First-principles data

r2SCAN meta-GGA predicts that HgCd3P2I2 (P21, #4) has a net magnetic moment μ of 0.00 Bohr magnetons per atom.

r²SCAN+rVV10 predicts that Zr2O3(C4O4) (Cmmm) has a net magnetic moment μ of 0.00 Bohr magnetons per atom.

DFT (PBEsol) gives SrPb4Er4Se11 (C2/m) (remark: 4f moments left out) a net magnetic moment μ of 0.00 Bohr magnetons per atom.

r²SCAN+rVV10 predicts that CsSb5Te8 (C2/m, #12) has a net magnetic moment μ of 0.00 Bohr magnetons per atom.

r2SCAN meta-GGA predicts that Sc3IrC4 (Immm, #71) has a net magnetic moment μ of 0.00 Bohr magnetons per atom.

r²SCAN+U predicts that CuCoMn2O6 (R3, #146) has a net magnetic moment μ of 0.20 Bohr magnetons per atom.

r²SCAN+rVV10 predicts that arsenic sulfoiodide (P21/c, #14) has a net magnetic moment μ of 0.00 Bohr magnetons per atom.

r2SCAN meta-GGA predicts that ZrAuIn2 (P4/mmm, #123) has a net magnetic moment μ of 0.00 Bohr magnetons per atom.